First-principles data

With r²SCAN, we obtain for TaFe<sub>4</sub>Rh in F-43m (remark: metallic, and in good metals electrons carry most of the heat) a bulk modulus divided by modulus of rigidity of 2.20, a longitudinal wave velocity of 5.34 km s⁻¹, a shear sound velocity of 2.84 km s⁻¹, a Debye sound velocity v<sub>D</sub> of 3.18 km s⁻¹, a Debye temperature of 403 K and a minimum lattice thermal conductivity κ<sub>min</sub> of 1.1 W/mK.